DFT results

| Formula | Case | Functional | Hf-O Wiberg bond order (bond to the leaving group) | Intrinsic atomic orbital charge on the central Hf [e] | Intrinsic atomic orbital charge on the leaving O [e] | Hf-O Wiberg bond order (forming bond) |
|---|---|---|---|---|---|---|
| TS1 (Hf(OH)F2-OHf(OH)3 + H3PO4, Hf–O cleavage, HfO2 cluster model, aq.) | 3 further explicit waters, etchant at 1 mol/L, a path on which the metal first binds the new group; at this point: Hf-O forms | ωB97M-V/SMD//B3LYP-D4 | 0.59 | 1.96 | -0.80 | 0.04 |